hexagonal BaPd [#194], compare: structure
functional: PBEsol against the same structure relaxed again
PBEsol energy relative to the lower-energy structure in its trial report: 69 meV/atom

Li2In [P6/mmm], compare: structure
functional: PBEsol against the same structure
PBEsol energy relative to the lower-energy structure in its trial report: 21 meV/atom